First-principles data

Calculations on PbHfS3 (Pnma) (-1% uniaxial strain along [010]) with GLLB-SC yield a calculated smallest valence-to-conduction band gap at the same k-point of 2.579 eV.